Computed values

r2SCAN run on ZnO in the P63mc structure containing 8.8×10²⁰ cerium impurities per cubic centimeter on 2.08% of the zinc lattice positions, q = 0 dopants in a periodic supercell, undoped-host r2SCAN lattice parameters, site symmetry C_s, scalar-relativistic (remark: not checked against measurements; another form is close in energy, and other methods may prefer it; the relaxation didn't fully converge) finished: share of the conduction band edge on Ce = 1.1 %, spin splitting of the conduction band edge (minority minus majority) = 0.007 eV